DFT results

band alignment (HSE06, as a correction to r2SCAN+rVV10) gives the (21-31) face of Zn$_2$GeO$_4$ [R-3, no. 148] (against: CdTe) (remark: about 0.3 eV less on a face of like energy) a conduction-band discontinuity with respect to CdTe (HSE06 hybrid functional, lowest-energy surface) of -0.05 eV and a HSE06 min(CBO, VBO) vs. CdTe of -0.05 eV. band alignment (HSE06, as a correction to r2SCAN+rVV10) gives the (001) face of MgSnO$_2$(OH)$_2$ [P2$_1$/c, no. 14] (against: CdTe) a conduction-band discontinuity with respect to CdTe (HSE06 hybrid functional, lowest-energy surface) of 1.27 eV, a HSE06 hole injection barrier from CdTe at the lowest-energy surface of 1.84 eV and a HSE06 min(CBO, VBO) vs. CdTe of 1.27 eV. band alignment (HSE06, as a correction to r2SCAN+rVV10) gives the (210) face of Mg$_4$MnTe$_5$ [I-4, no. 82] (against: CdTe) a conduction-band discontinuity with respect to CdTe (HSE06 hybrid functional, lowest-energy surface) of 1.06 eV, a HSE06 hole injection barrier from CdTe at the lowest-energy surface of 0.36 eV and a HSE06 min(CBO, VBO) vs. CdTe of 0.36 eV. band alignment (HSE06, as a correction to r2SCAN+rVV10) gives the (0001) face of LiMg$_2$(OH)$_2$F$_3$ [P3m1, no. 156] (against: CdTe) a conduction-band discontinuity with respect to CdTe (HSE06 hybrid functional, lowest-energy surface) of 4.25 eV, a HSE06 hole injection barrier from CdTe at the lowest-energy surface of 0.10 eV and a HSE06 min(CBO, VBO) vs. CdTe of 0.10 eV.